Calculated properties

Zn₂GeTe₄ (#121) (+1.5% uniaxial strain along [100]) was studied in HSE06, where its volume equals 31.6 Å³ per atom.
Within r2SCAN, SrCu₂Al₃ (#191) is found to have a resistivity times mean free path, ρλ (along c) of 15.37 10⁻¹⁶ Ω m².
Within vdW-DF-cx, BaAgInGa2 (Imm2) is found to have a volume of 24.5 Å³ per atom.
Within PBEsol, TaNbPt₂ (#12) (+2.4% biaxial strain in the (001) plane, other dimensions held) (remark: without LO-TO splitting) is found to have a highest zone-center phonon frequency of 201 cm⁻¹.